With PBEsol+DMFT, we obtain for the (110) surface of VMn2Zn [P4/mmm] (4.1 Å film) a maximum long-time d-shell magnetic moment in the paramagnetic phase of 1.886 μ_B, a largest instantaneous d-electron local moment of 2.683 μ_B and a quasiparticle mass enhancement of 3.333.

With PBEsol+DMFT, we obtain for FeIr2Rh [Pmm2] (remark: not the ground state) a maximum long-time d-shell magnetic moment in the paramagnetic phase of 1.640 μ_B, a largest instantaneous d-electron local moment of 2.350 μ_B and a quasiparticle mass enhancement of 2.306.

Calculations on RuIr [P-6m2] with PBEsol+DMFT yield a maximum long-time d-shell magnetic moment in the paramagnetic phase of 0.105 μ_B and a largest instantaneous d-electron local moment of 1.589 μ_B.

Calculations on the neutral oxygen self-interstitial in tavorite LiNiSO4F (periodic cell with 32 atoms) with PBEsol+DMFT yield a maximum long-time d-shell magnetic moment in the paramagnetic phase of 1.908 μ_B and a largest instantaneous d-electron local moment of 1.933 μ_B.

Calculations on Ir6NiGa5 [Immm] with PBEsol+DMFT yield a maximum long-time d-shell magnetic moment in the paramagnetic phase of 0.455 μ_B, a largest instantaneous d-electron local moment of 1.033 μ_B and a quasiparticle mass enhancement of 1.598.

Calculations on MnCo3Al4 [P4/mmm] with PBEsol+DMFT yield a maximum long-time d-shell magnetic moment in the paramagnetic phase of 2.248 μ_B and a largest instantaneous d-electron local moment of 2.763 μ_B.

Calculations on ZrTi3Cu2Au6 [I4mm] with PBEsol+DMFT yield a maximum long-time d-shell magnetic moment in the paramagnetic phase of 0.617 μ_B, a largest instantaneous d-electron local moment of 1.720 μ_B and a quasiparticle mass enhancement of 1.538.

With PBEsol+DMFT, we obtain for substitutional chromium on the zinc site in stannite Cu2ZnGeS4 (1 of 5 replaced) a maximum long-time d-shell magnetic moment in the paramagnetic phase of 4.288 μ_B and a largest instantaneous d-electron local moment of 4.373 μ_B.